First-principles data

Compound, Space group, Theory, Result
hafnium nickel germanide (Hf₆NiGe₂), P6̄2m, r²SCAN, distance between the nearest hafnium and nickel atoms 2.57 Å; distance between the nearest hafnium and germanium atoms 2.86 Å
Sc₂ZrCo intermetallic, Cmcm, r²SCAN, worst-axis resistivity scaling figure of merit ρ0 × λ 52.3 ×10⁻¹⁶ Ω m²
C₃₈H₃₂O₄Si₄, P1̄, HSE06, calculated electronic band gap 3.54 eV
CaLa2Al, P4/mmm, r²SCAN, volume per atom 35.1 Å^3/atom
EuAl₂Si₂O₈, P3̄c1, r²SCAN, distance between the nearest silicon and oxygen atoms 1.59 Å; distance between the nearest aluminum and oxygen atoms 1.70 Å; distance between the nearest europium and oxygen atoms 2.60 Å
V₆MoCr₅ intermetallic, Cmmm, r²SCAN, Fermi-level density of states 1.04 per eV per atom
Mn2CoNi, P4/mmm, r²SCAN, E_form -0.24 eV/atom
calcium platinum zinc phosphide (Ca₃Pt₂Zn₂P₄), P3̄m1, r²SCAN, reflectivity at 450 nm 29 %; reflectivity at 550 nm 26 %; reflectivity at 633 nm 47 %; reflectivity at 650 nm 48 %